Simulation summary

Hf3Au5 [P4/mmm] by MN15-L -> D(E) averaged from about 0.2 eV below to about 0.2 eV above E_F 0.584 states/eV per atom
NbTa2Te8W [Pmm2], on the lattice of NbWRe2Te8 by r²SCAN+rVV10 -> D(E) averaged from about 0.4 eV below to about 0.4 eV above E_F 0.588 states/eV per atom
S2Sc [C2/m] by HSE06 -> ΔE_f -1.74 eV/atom
HfO8W2 [P-3m1], +2% biaxial strain in the (0001) plane by rev-vdW-DF2 -> strain energy per atom 4.832 meV/atom, ⟨σ_∥⟩ (tension positive) 2.021 GPa
Cu2CoGeTe4 [I-42m] by WC (remark: not the ground state) -> net magnetic moment μ 0.29 μB/atom
Li4Zn3 [I4/mmm] by r2SCAN -> ΔE_f -0.12 eV/atom
AsGa3Te3 [R3m], at 1.5 GPa by HSE06 -> D(E) averaged from about 0.2 eV below to about 0.2 eV above E_F 0.215 states/eV per atom
MnP-type PRu, at 8 GPa by PBEsol+DMFT -> largest persistent d-electron local moment in the paramagnet 0.149 μ_B, largest instantaneous d-electron local moment 1.447 μ_B, quasi-particle mass in units of the bare band mass 1.210